Simulation summary

formula	space group	method	result
trigonal Ti$_6$C$_5$N	No. 164	LAK	calculated VBM–CBM gap 0.00 eV
TaNb3P4	Pmm2	MACE-MPA-0+D3(BJ) (machine-learned potential)	average volume per atom 15.1 Å³/atom